DFT results

Task: estimate the AM05 result for Sr2Ni2SnSi3 (Cm, No. 8) (remark: doubtful: it includes the strain energy of another functional's geometry).
Answer: E_form -0.5 eV/atom

Q: What does PBEsol give for a (100) slab of tetragonal barium peroxide (I4/mmm, No. 139) (9.4 Å thick film)?
A: The specific surface energy is 1.1 J m⁻².

Task: estimate the HSE06 result for a Fe-for-Pt substitution (Fe_Pt) in K3PtH5 (P4/mbm, No. 127) (1 in every 4 substituted).
Answer: calculated width of the largest electronic gap close to E_F 3.132 eV, calculated E_gap (HOMO-LUMO) 3.132 eV, M_tot per cell 2 Bohr magnetons and highest spin magnetic moment among all atomic sites 2.038 Bohr magnetons

Task: estimate the LDA result for rock-salt ScN (Fm-3m).
Answer: calculated band-gap energy 0.0 eV
As measured, it has a band gap of 0.9 eV.

Task: estimate the WC result for a film, in (001) orientation, of Ba4PbAt4 (around 11 Å in thickness, indices relative to the ordered structure's axes, outermost At exchanged for Cl).
Answer: EA 2.1 eV

Task: estimate the PBEsol result for Sr substituting for K in K2AgCuTe2 (P-6m2) (1 in 8) (remark: doubtful).
Answer: energy of substitution -0.1 eV

Task: estimate the r2SCAN result for Ba2LaRuS6 (Fm-3m) (remark: not the ground state).
Answer: magnetic moment per atom 0.3 Bohr magnetons per atom

Task: estimate the r2SCAN result for a neutral Sb-on-Ga antisite defect (Sb_Ga) (site 4 of 7) in Ga7As3Sb4 (Cm, No. 8) (42 atoms per supercell).
Answer: mean outward relaxation of the nearest neighbours around the defect 0.239 Å and maximum host-atom displacement Δr_max 0.311 Å

Q: What does r2SCAN+SOC give for a neutral Hf vacancy in Hf2CSe (P63/mmc) (32-atom cell, from the pure elements) (remark: doubtful: it includes the strain energy of another functional's geometry)?
A: The E_form is 3.6 eV.

Task: estimate the r2SCAN result for VRuNiGa (I-4m2, No. 119).
Answer: a 3.832 Å and c 6.900 Å

Q: What does r2SCAN give for KGaSe2 (C2/c, No. 15)?
A: The mean atomic volume is 30 Å³ per atom.

Q: What does HSE06 give for a neutral Zn vacancy (V_Zn) (9-fold site) in Y3Zn4Al7 (P-1, No. 2) (supercell size: 28 atoms, reference: pure elements) (remark: doubtful: it includes the strain energy of another functional's geometry)?
A: The E_form is 1.1 eV.